Q: What does GGA-PBE give for O3-sodium cobalt oxide (R-3m) (remark: doubtful)?
A: The calculated E_gap is 0.9 eV.